Simulation summary

We ran PBEsol ΔSCF on r2SCAN+rVV10 geometries on a C atom (in C6H16NSi; bonded to 3 H and C; one of 4 alike) of reacted SiH3(NiPr2) (split into C6H16ClNSi (with Cl from the slab, with no bond to the surface) and H (on Ge)) on Si0.5Ge0.5(100)(2×1) surface with one chlorine atom bonded to each end of every dimer (surface concentration Γ = 0.82 nm⁻²) (remark: its lab check passed, but had no case like this; one random arrangement of the alloy; other products may be lower) and found that its core-level C 1s binding energy (from the vacuum level of the adsorbate-free surface, calibrated to one measured line) is 289.61 eV. We ran r2SCAN ΔSCF on the oxygen–hydrogen complex (O_As–H_i) in zinc-blende AlAs (charge 0, atom: Al with 1 H at 1.87 Å, 1 O at 1.96 Å and 3 As at 2.55 to 2.59 Å, 1.9 Å from the defect) (remark: such values missed their lab check, which had only other elements; one k-point can split like atoms by about 0.3 eV) and found that its core-level Al 2p binding-energy shift (relative to the perfect crystal) is 0.96 eV, its initial-state part of the Al 2p shift (relative to the perfect crystal) is 0.84 eV and its final-state (screening) part of the Al 2p shift (relative to the perfect crystal) is 0.12 eV. When the band of the Si-N stretch of NH2 bonded to Si (2 modes per cell) at the reacting site before the step N-HfCl(NH2)2* + NH3 → N-Hf(NH2)3* + HCl (earlier: HfCl4 binds at N-H and loses Cl as HCl, then NH3 replaces the grafted group's Cl with NH2, releasing HCl (twice)) on β-Si3N4(0001) surface terminated with 6.0 NH2 and 6.0 NH per nm² (cell area 1.5 nm²) is calculated with r2SCAN+rVV10 (remark: less sure, as it couples to atoms that were held), the share of the named motion in the band is 62 %. When heavily doped Si (Fd-3m) with N substituting for 0.463% of the host atoms (2.3×10²⁰ cm⁻³) (non-SOC calculation, ordered array of charge-neutral dopants, undoped r2SCAN cell parameters, dopant point group 3m) is calculated with TASK on r2SCAN geometries (remark: not checked against measurements; another form is close in energy, and other methods may prefer it; other states lie between the host-like edges), the calculated change in the band gap on doping (between the host-like band edges) is 0.004 eV. When the reaction Mo(NH3)Cl5* → Mo(HCl)(NH2)Cl4* on Mo/N-terminated β-Mo2N(001) is calculated with optB88-vdW//rev-vdW-DF2 (remark: this method puts whole depositions too far uphill), the reaction energy (each species adsorbed separately) is 1.49 eV. When chemisorbed H on stepped Rh(211) (least strongly bound atom of the H adlayer (9.9 nm⁻², 7 per cell), lowest-energy site, other adatoms remaining on the surface) is calculated with rev-vdW-DF2, the vibrational frequency of H in the fixed host (lowest of three modes) is 666 cm⁻¹, the vibrational frequency of H in the fixed host (middle of three modes) is 700 cm⁻¹ and the vibrational frequency of H in the fixed host (highest of three modes) is 1125 cm⁻¹. When the gas-phase protolysis MoO2(acac)2 + H2O2 → MoO2(acac)(OOH) + Hacac (Hacac: acetylacetone (enol), acac: acetylacetonate) is calculated with PW6B95-D3(BJ)//ωB97X-D3(BJ) (remark: the same calculation in ωB97M-V missed its lab check on activation energies; the saddle lies below the separated products), the activation enthalpy at 298 K (from separated reactants, singlet path) is 1.8 kJ/mol. We ran GGA-PBEsol on interstitial Cl at the 1/2⟨111⟩ screw dislocation in Ta (space group Im-3m) (Burgers vector 1/2⟨111⟩, line along ⟨111⟩, one defect per 8.5 Å of line) (remark: the same calculation in r2SCAN missed its lab check) and found that its binding energy to the dislocation (positive if they attract) is 0.66 eV. When an O atom (bonded to 3 Ga; 3.50 Å from the defect) at interstitial H (charge +1; as a hydroxyl; nearest metals Zn at 2.5 Å, Ga at 2.5 Å, Ga at 2.6 Å, Zn at 2.6 Å and Ga at 2.7 Å) in amorphous In-Ga-Zn-O (In:Ga:Zn = 1:4:1) is calculated with HSE06 on r2SCAN geometries (remark: such values missed their lab check; a learned potential made the glass; the sign means little, as η is near 1), the quadrupole coupling C_Q of ¹⁷O is 5.88 MHz. We ran r²SCAN on ordered Si-for-Ge substitution (1 per 32 Ge sites) in Ge (space group Fd-3m) (cell formula Ge31Si, SG I-43m, charge 0) (remark: good to about 1 Å³) and found that its volume change per Si atom (from the pure host) is -3.9 Å³. When sulfur interstitial migration in Ni3Si (space group Pm-3m) (p(H2S) = p(H2) = 1 bar, assuming a dilute solution and no compound formation) is calculated with r2SCAN+rVV10 + harmonic transition-state theory on rescaled r2SCAN geometries and vibrations (remark: not checked against measurements; the small cell strains the interstitial, raising its energy; the small cell strains the saddle, raising its energy; one hop wasn't confirmed by a DFT saddle, so a barrier may be higher), the log10 of the permeability in atoms/(m s) (100 °C) is -45.1, the log10 of the permeability in atoms/(m s) (400 °C) is -16.1 and the log10 of the permeability in atoms/(m s) (800 °C) is -2.6. We ran r2SCAN on r2SCAN+rVV10 geometries on an unsupported ultrathin film of alpha-phase Ga2O3 (corundum, R-3c) consisting of 10 cation layers parallel to (10-10) (indexed in a 5.0 × 5.0 × 13.4 Å basis, double-sided HF adsorption, 3 per side per 67 Å² cell) (remark: not checked against measurements) and found that its surface energy (mean of both faces, relative to the crystal and free HF at 0 K) is 0.32 J/m2, its energy relative to the bulk β (C2/m) phase and free HF at 0 K is 94.6 meV per cation, its energy of the crystal that it was cut from relative to the bulk β (C2/m) phase is 28.6 meV per cation and its energy change from the bare film (per HF taken up, negative if favorable) is -2.027 eV. We ran r²SCAN on a Zn atom (neighbours O at 1.91, 1.94, 2.02 and 2.12 Å; nearest metal Ga at 2.81 Å; 6.9 Å from the defect) at an O vacancy holding one H (charge 0; as H on metal; the missing O was bonded to 1 Ga and 2 Zn; nearest metals Ga at 1.7 Å, Zn at 2.8 Å, Zn at 2.8 Å, In at 3.0 Å and In at 3.6 Å) in reduced-density amorphous InGaZnO4 (ρ = 4.75 g cm⁻³) (remark: not checked against measurements; a learned potential made the glass; the isotropic part lacks core polarization; this form is never the stable one in HSE06) and found that its isotropic ⁶⁷Zn hyperfine coupling is 18.7 MHz, its principal ⁶⁷Zn hyperfine value (smallest in size) is 17.1 MHz, its principal ⁶⁷Zn hyperfine value (middle in size) is 18.1 MHz and its principal ⁶⁷Zn hyperfine value (largest in size) is 20.8 MHz. We ran LC-ωPBE-D3(BJ)/SMD//B3LYP-D4 on Si–N bond cleavage in Si(NHSiH3)F2-NHSiH3 (a silicon nitride cluster model) by OH⁻ with N(CH3)4⁺ in aqueous solution (3 additional explicit water molecules, 1 M preassociated etchant, associative pathway) (remark: this method missed its lab check; the change with temperature is unreliable; ωB97M-V's Si-N barriers are far below those from measured etch rates) and found that its log10 of the Eyring rate per bond in s⁻¹ (80 °C, 1 mol/L of preassociated etchant) is 5.6. We ran PBEsol with a finer k-mesh on r2SCAN+rVV10 geometries on a shorted FeCAP made of (001)-oriented Pca21 Hf0.5Zr0.5O2 and (111)-oriented, titanium-terminated TiN electrodes (ordered-alloy film of 8 cation layers, rocksalt TiN strained to the film lattice, monodomain with sharp interfaces, P relative to cubic fluorite, 1/6 O added per outermost cation at the top interface, P directed toward the top electrode) (remark: the same calculation in HSE06 missed its lab check; sensitive to spin) and found that its electron barrier (interface that the polarization points toward) is 0.62 eV. When the reaction Si3H8* → SiH3SiH2* + SiH3* on Co/Si-terminated CoSi(100) precovered with 0.6 iPr-dad per nm² (1.56 nm² cell, iPr-dad: 1,4-diisopropyl-1,4-diazabutadiene) is calculated with rev-vdW-DF2 (remark: this method missed its lab check on clean surfaces' barriers), the reverse activation barrier from the separately adsorbed products is 1.03 eV and the energy of the transition state relative to the gas-phase reactant is -3.14 eV. When molybdenum incorporated on the gallium sublattice in GaAlSb2 (space group P-4m2) (ordered alloy, at the chemical-potential limit that minimizes the defect formation energy, μ_Mo = -0.18 eV and μ_Ga = -0.41 eV referenced to the elements) is calculated with r2SCAN+rVV10 with HSE06 band edges (remark: the defect may not keep this charge in a larger cell; not checked against measurements), the formation energy with Fermi level at valence band top (charge -2) is 5.48 eV. When the etch step (*O)3Si(OH) + HF(g) + H2O(g) → (*O)2SiF(OH) + *OH + H2O(g) (HF breaking the Si-O back bond, with H2O as the proton's relay) on OH-covered amorphous SiO2 (4.1 nm⁻²) (initial first coordination shell of one Si: four O neighbors at 1.60, 1.63, 1.64, 1.64 Å, in-plane cell area 1.45 nm²) is calculated with transition-state theory on RPBE//r2SCAN+rVV10 (remark: r2SCAN+rVV10 missed its lab check on barriers; a higher saddle may lie on the way; one patch of a glass that a learned potential made; one site of one small amorphous model; the surface is metastable, as it has a lower form), the log10 of the rate constant of crossing the barrier in s⁻¹ (from the adsorbed state, 25 °C) is -11.8, the log10 of the rate constant of crossing the barrier in s⁻¹ (from the adsorbed state, 250 °C) is -1.3 and the log10 of the rate constant of crossing the barrier in s⁻¹ (from the adsorbed state, 600 °C) is 4.2. We ran r2SCAN+rVV10 on BCl3 on the bare TaC(100) surface (coverage 0.78 × 10¹⁴ cm⁻², molecular state) and found that its deformation energy of the surface is 0.48 eV, its deformation energy of the adsorbate is 2.95 eV, its interaction energy of the deformed adsorbate and surface is -5.67 eV, its nonlocal dispersion term of the adsorption energy is -0.50 eV, its zero-point energy change on adsorption is 0.00 eV and its highest harmonic wavenumber of the adsorbate is 905 cm-1. We ran HISS on Sc on Hf's site next to interstitial Cu in monoclinic HfO2 (space group P21/c) (net spin 1 μB at charge +1 and 0 μB at charge 0) (remark: the host also self-traps holes; such values missed their lab check) and found that its vertical emission energy if radiative (hole capture at charge 0) is 1.59 eV and its vertical photoionization energy (hole release from charge +1) is 4.91 eV. When the gas-phase ligand exchange Ta(N(CH3)2)5 + Al(CH3)3 → Ta(N(CH3)2)4(CH3) + Al(N(CH3)2)(CH3)2 is calculated with collision-limit rate theory on PW6B95-D3(BJ)//ωB97X-D3(BJ) (remark: not checked against measurements; no saddle was found, and the real rate may be far lower), the log10 of an upper bound on the rate constant in cm³ molecule⁻¹ s⁻¹ (100 °C, high-pressure limit) is -9.6, the log10 of an upper bound on the rate constant in cm³ molecule⁻¹ s⁻¹ (200 °C, high-pressure limit) is -9.6, the log10 of an upper bound on the rate constant in cm³ molecule⁻¹ s⁻¹ (300 °C, high-pressure limit) is -9.5 and the log10 of an upper bound on the rate constant in cm³ molecule⁻¹ s⁻¹ (400 °C, high-pressure limit) is -9.5. When Ar migration by the interstitial mechanism in TaN (space group P-62m) (on the way Ar takes a site of N and pushes that atom out) is calculated with PBEsol on rescaled r2SCAN geometries (remark: not checked against measurements; the small cell strains the interstitial, raising its energy; the small cell strains the saddle, raising its energy; a lower path may have been missed), the migration barrier for diffusion along [001] (without zero-point energy) is 3.17 eV and the migration barrier for diffusion along [001] (with zero-point energy from r2SCAN) is 3.14 eV. We ran RPBE on rescaled r2SCAN geometries on the Al-O pair (Al on Ru's site and interstitial O) in Ru (space group P63/mmc) (96-site supercell) (remark: not checked against measurements) and found that its binding energy (of the most stable configuration found, positive if they attract) is 1.135 eV. We ran PBEsol on HSE06 geometries on the titanium–vacancy complex (Ti_Zr–V_O) in baddeleyite (ZrO2) (charge -1, spin 1/2, on the O site with 3 Zr at a mean 2.09 Å, about C1 symmetry, nucleus: Zr with 6 O at 2.04 to 2.29 Å, 3.36 Å from the atom with the most spin) and found that its net spin on the atom (in its Voronoi cell) is -0.027 electrons.